Computed values

r²SCAN on r²SCAN+rVV10 geometries gives a freestanding (1̄11)-oriented monoclinic HfO₂ (P21/c) thin film with a thickness of 6 cation layers (bare, doped with 1 Nb for Hf and 1 N for O per 44 Å² cell, dopants in the second cation layer) (remark: the same calculation in r2SCAN+rVV10 missed its lab check) a segregation energy from the film's middle (negative if favorable) of -0.156 eV per Nb.